1. Ni2Pt2W [C2/m], (100) slab, film 9.0 angstroms in thickness: HSEsol (remark: doubtful: it includes the strain energy of another functional's geometry) surface energy σ 3.41 J m⁻²
2. Sc3RuAl3Sn2 [P-62m], (10-10) surface, 6.0 Å film: HSE06 (remark: doubtful: it includes the strain energy of another functional's geometry) surface energy σ 1.24 J m⁻²
3. V2Ti2CN3 [R-3m], (11-20) slab, film 7.4 angstroms in thickness: PBEsol surface energy σ 2.83 J m⁻²
4. Cs2NH5 [Cm], (010) slab, film 4.4 angstroms in thickness: r2SCAN surface energy σ 0.12 J m⁻²
5. Pt2YCa [Fm-3m], (110) slab, film 9.7 angstroms in thickness: PET-OMAD-S (machine-learned potential) surface energy σ 0.92 J m⁻²
6. Zr2HfSc [Pnma], (001) slab, film 6.4 angstroms in thickness: r²SCAN+SOC (remark: doubtful: it includes the strain energy of another functional's geometry) surface energy σ 1.83 J m⁻²
7. MgBa3Ge2 [Ibam], (010) slab, film 7.7 angstroms in thickness: LDA (remark: doubtful: it includes the strain energy of another functional's geometry) surface energy σ 0.48 J m⁻²
8. CrRh [Cmmm], (100) surface, 5.7 Å film: mBEEF (remark: doubtful: it includes the strain energy of another functional's geometry) surface energy σ 2.65 J m⁻²